Calculated properties

Crystal  Symmetry  System  Theory  Result
NaLiAg2Cl4  Pmm2  -  PBEsol  B_0 40 GPa
Al3BN4  -  two-dimensional (2D) nanosheet  RPBE  ionization energy 5.22 eV
Al4SbAs2P  P-42m  -  PBE  direction-averaged hole mass m_h (harmonic mean) 0.220 m_e; arithmetic mean of the Voigt and Reuss shear moduli 37.85 GPa; Young's modulus (Voigt–Reuss–Hill average) 95.07 GPa; highest zone-center phonon frequency of the computed cell 383.1 cm^-1; Al4Sb3P–Al4As3P mixing energy (P-43m endmembers as reference) 22.10 meV/atom
HfSeS  Cm  sheet, 1 layer  HSE06@PBE  E_vac − E_CBM 4.59 eV